Computed values

1. monoclinic CsEuGa<sub>4</sub>H<sub>4</sub> [P2/m, #10]: PET-OMat-S (machine-learned potential) G<sub>Hill</sub> 22.01 GPa, aggregate Young's modulus Y (VRH) 53.37 GPa
2. L12 lanthanum tristannide [Pm-3m, #221]: DFT-PBEsol lattice constant a 4.727 Å, mass density 7.784 g/cm^3, average nearest-neighbor distance 3.342 Å [measured: a = 4.768 Å (powder, 293 K, X-ray diffraction)]